Calculated properties

We ran HISS on the (100) surface of orthorhombic SrLi₂AsH (space group Cmcm) (6.3 Å film) (remark: doubtful: it includes the strain energy of another functional's geometry) and found that its surface energy is 0.72 J/m2.
We ran r2SCAN on rhombohedral Zn₃BeTeS₃ (space group R3m) and found that its hole mass (harmonic mean over directions) is 0.412 m_e, its shear modulus (Hill average) is 37.78 GPa, its Young's modulus (Hill average) is 96.80 GPa, its highest zone-centre vibration of the computed cell is 504.2 cm⁻¹, its energy of mixing from BeZn3Te4 and BeZn3S4 in the P-43m structure is 61.49 meV/atom and its Poisson's ratio (Hill average) is 0.281.
We ran optB86b-vdW on a slab model of the (100) surface of WTi₂B₂ (about 9 Å thick (on the ordered crystal's own axes)) and found that its work function is 4.08 eV.
We ran evGW@r2SCAN on orthorhombic BeGeP₂ (space group Fdd2) and found that its median energy of the optical transitions is 5.387 eV.